Computed values

breaking of the Si–O bond in the SiO2 model compound Si(OSiH3)(OH)2-OH by HF combined with H3PO4 under aqueous conditions, associative mechanism, 3 additional explicit waters, preformed etchant complex at 1 mol/L by r2SCAN-D4/SMD//B3LYP-D4 (remark: this method missed its lab check) => ΔG of the reactant complex vs. separated reactants (25 °C) 14.1 kJ/mol, relative Gibbs energy of TS1 (Si-F bond forming and H transfer, 25 °C, separated reactants taken as zero) 46.0 kJ/mol, relative free energy ΔG of the adduct IM1 at 25 °C (separated reactants taken as zero) 24.1 kJ/mol, ΔG of TS2 vs. separated reactants (H transfer, 25 °C) 25.5 kJ/mol, ΔG(IM2) relative to isolated reactants (adduct, T = 25 °C) 28.0 kJ/mol, free energy at 25 °C of the third activated complex (cleavage of the Si-O bond) with the separated reactants taken as zero 38.8 kJ/mol
Ge–Ge bond scission by HF2⁻ in water for the germanium model cluster GeH2(GeH3)–GeH3, with 1 more explicit water and 1 M etchant, direct path bypassing any adduct by ωB97M-V/SMD//B3LYP-D4 (remark: this method missed its lab check; with so few waters the separated reactants lie too high, so the etchant seems too reactive) => ΔG of the reactant complex vs. separated reactants (25 °C) 31.1 kJ/mol, Gibbs energy of the transition state relative to the separated reactants (2 Ge-F bonds form, Ge-Ge breaks and H transfer, 25 °C) 141.0 kJ/mol, Gibbs energy ΔG of the post-reactive complex relative to the reactants at infinite separation (25 °C) 35.7 kJ/mol
the aqueous cleavage of the Ti-O bond of Ti(OSiH3)2(OH)-OSiH3 (a cluster model of a silicate of Ti) by HF with H3O⁺, 3 further explicit waters, etchant at 1 mol/L, its parts already together, a path on which the metal first binds the new group by PBE0-D3(BJ)/SMD//B3LYP-D4 (remark: this method missed its lab check; includes the metal's uptake of water; the metal may hold too few waters; forms with a further bridge, which can be much lower, were left out) => ΔG of the reactant complex vs. separated reactants (25 °C) 2.4 kJ/mol, relative Gibbs energy of TS1 (Ti-F bond forming and H transfer, 25 °C, separated reactants taken as zero) 22.8 kJ/mol, Gibbs energy change at 25 °C from the separated reactants to the first intermediate (bond uncleaved, metal bearing a new group other than water) -8.3 kJ/mol, ΔG of the second intermediate vs. separated reactants (bond intact, new ligand other than H2O on the metal, 25 °C) -16.2 kJ/mol, free energy at 25 °C of the third activated complex (cleavage of the Ti-O bond) with the separated reactants taken as zero 14.2 kJ/mol, Gibbs energy ΔG of the post-reactive complex relative to the reactants at infinite separation (25 °C) -17.5 kJ/mol
oxidation of the Si–H bond in the silicon cluster model Si(SiH3)3–H by HO2⁻ in aqueous solution, with 4 extra water molecules treated explicitly, 1 mol L⁻¹ etchant, oxidation via a multistep mechanism by PBE0-D3(BJ)/SMD//B3LYP-D4 (remark: this method missed its lab check) => ΔG of the reactant complex vs. separated reactants (25 °C) 33.9 kJ/mol, Gibbs free energy of the first transition state (Si-O bond formation) relative to the separated reactants at 25 °C 43.7 kJ/mol, Gibbs free energy of the intermediate (adduct) relative to the separated reactants at 25 °C 31.8 kJ/mol, ΔG(TS2) vs. separated reactants (H–O forming, Si–H and O–O breaking, 25 °C) 81.5 kJ/mol, Gibbs energy ΔG of the post-reactive complex relative to the reactants at infinite separation (25 °C) -400.8 kJ/mol